First-principles data

* CoGe2 (cobalt digermanide) (Cmce), -2% uniaxial strain parallel to [100]: r2SCAN lattice constant a 10.57 Å, lattice constant b 5.632 Å, lattice constant c 5.632 Å, density 8.089 g/cm³, mean distance to the nearest neighbour 2.441 Å, shortest distance from Co to its first shell of neighbours 2.431 Å; vs observed: unstrained CoGe2 (face-centered orthorhombic): density = 7.5 g/cm³